DFT results

V_Se^{0} (site 2 of 6) in Mg3Cd5Se8 (#6) (32-atom supercell, elemental reference states) was studied in PBEsol, where its ΔE_f equals 2.75 eV.
Within HSE06, Ta_i^{0} in RbTaP2O8 (#12) (36-atom supercell, elemental reference states) is found to have a ΔE_f of 4.56 eV.
A neutral Zn vacancy in Ca3Pt7Zn2 (C2/m) (36-atom cell, from the pure elements) was studied in SG4 (remark: doubtful: it includes the strain energy of another functional's geometry), where its ΔE_f equals 1.84 eV.
V_Te^{0} (site 3 of 7) in Mg2CdHg4Te7 (#160) (42-atom supercell, elemental reference states) was studied in r²SCAN, where its ΔE_f equals 1.25 eV.
Within SevenNet-l3i5 (machine-learned potential), Pt_Mn^{0} in MnPt2Cu5 (#55) (32-atom supercell, elemental reference states) is found to have a ΔE_f of 0.19 eV.
Sn_Zr^{0} (8-fold site) in Zr5Sn3C (#193) (36-atom supercell, elemental reference states) was studied in HSE06 (remark: doubtful: it includes the strain energy of another functional's geometry), where its ΔE_f equals 1.63 eV.
V_Ga^{0} (site 4 of 4) in Ga2AlP3 (#8) (36-atom supercell, elemental reference states) was studied in PBEsol (remark: doubtful), where its ΔE_f equals 4.52 eV.
Within r²SCAN, Te_As^{0} in Sc3As2Te (#139) (30-atom supercell, elemental reference states) is found to have a ΔE_f of 0.39 eV.
Within LDA, a neutral Mg vacancy (site 2 of 3) in MgCdS2 (P3m1) (48-atom cell, from the pure elements) (remark: doubtful: it includes the strain energy of another functional's geometry) is found to have a ΔE_f of 6.10 eV.
A neutral As vacancy (site 6 of 6) in GaAlAs2 (Pm) (48-atom cell, from the pure elements) was studied in PBEsol, where its ΔE_f equals 3.40 eV.
H_i^{0} in K2NaCoN6O12 (#202) (44-atom supercell, elemental reference states) was studied in HSE06, where its ΔE_f equals 0.66 eV.
Within SevenNet-0 (machine-learned potential), Ta_Sc^{0} in Ba3Sc2TaO9 (#164) (30-atom supercell, elemental reference states) is found to have a ΔE_f of -3.45 eV.